DFT results

Formula & Space group & Functional & Remark & d ln M/d ln V & Modulus of hydrostatic compression [GPa] \\
\hline
Ho$_3$ReO$_7$ (holmium rhenium oxide) & C222$_1$ & r2SCAN meta-GGA & 4f moments left out & 0.14 & 158 \\
AlIr$_2$O$_6$ (aluminum iridium oxide) & P321 & r2SCAN meta-GGA & - & 2.06 & 256 \\
IrWO$_6$ (iridium tungsten oxide) & P2$_1$/c & r2SCAN meta-GGA & - & -1.27 & 38.8 \\
MnFe4Ga & P-1 & r2SCAN meta-GGA & - & 0.69 & 133 \\
Sr2La4Mg2RuO12 & I4/mmm & r2SCAN meta-GGA & - & 0.12 & 151 \\
Ba$_6$RhPt intermetallic & R-3 & r2SCAN meta-GGA & - & -2.22 & 13.7 \\
BaRu$_3$O$_{12}$ (barium ruthenium oxide) & R3c & r2SCAN meta-GGA & - & 0.05 & 10.9 \\
TiMn$_3$Pt$_{12}$ intermetallic & P4/mmm & r2SCAN meta-GGA & - & 0.47 & 233 \\
Co$_2$Pt intermetallic & Immm & r2SCAN meta-GGA & - & 0.46 & 198 \\
Zr$_6$FeRu$_5$ intermetallic & Immm & r2SCAN meta-GGA & - & 3.00 & 180 \\
Fe$_4$CoRh intermetallic & C2/m & r2SCAN meta-GGA & - & 0.40 & 196 \\
LaVGe3 & P63/mmc & r2SCAN meta-GGA & - & 2.20 & 88.2 \\
Ni$_3$SiS$_4$ & C2 & r2SCAN meta-GGA & - & 1.16 & 85.6 \\
Ba$_4$Rh$_2$In$_3$ intermetallic & C2/m & r2SCAN meta-GGA & - & -1.39 & 28.3 \\
HfNi$_5$ intermetallic & F-43m & r2SCAN meta-GGA & - & 2.23 & 204 \\
Gd$_2$Au intermetallic & Pnma & r2SCAN meta-GGA & - & 0.08 & 59.9 \\
Sr2ZnNbO6 & C2/m & r2SCAN meta-GGA & - & 0.37 & 140 \\
Y$_5$Si$_4$ (yttrium silicide) & P2$_1$/c & r2SCAN meta-GGA & - & -0.67 & 74.2 \\
Co$_5$Si$_2$B & I4/mcm & r2SCAN meta-GGA & - & 1.15 & 235 \\
La$_2$NiAuN (lanthanum nickel gold nitride) & P4/mmm & r2SCAN meta-GGA & - & 2.38 & 101 \\
Mn$_4$FeC$_2$ (manganese iron carbide) & C2 & r2SCAN meta-GGA & - & 1.28 & 130 \\
Co$_3$Ir$_7$ intermetallic & C2/m & r2SCAN meta-GGA & - & 1.74 & 303 \\
Nb$_5$S$_8$ (niobium sulfide) & C2/m & r2SCAN+rVV10 & - & 2.65 & 63.9 \\
Fe$_2$Co$_5$ intermetallic & P-1 & r2SCAN meta-GGA & - & 0.40 & 202 \\
Sc8FeGa3 & P63mc & r2SCAN meta-GGA & - & 3.54 & 69.9 \\
Mo$_4$MnSiB$_2$ & I4/mcm & r2SCAN meta-GGA & - & 1.58 & 265 \\
WMn2B & Cmcm & r2SCAN meta-GGA & - & 2.28 & 252 \\
SrLa$_3$Zn$_4$ intermetallic & P4/mmm & r2SCAN meta-GGA & - & 1.01 & 43.7 \\
CaYCo$_4$P$_4$ (calcium yttrium cobalt phosphide) & P4/mmm & r2SCAN meta-GGA & - & 0.81 & 128 \\
Ti5TaCo4 & P4/mmm & r2SCAN meta-GGA & - & 1.98 & 159 \\
Ti$_2$Co$_3$Pt$_3$ intermetallic & Pmmm & r2SCAN meta-GGA & - & 1.84 & 214 \\
Rh$_2$TaSn intermetallic & I4/mmm & r2SCAN meta-GGA & - & 7.77 & 220 \\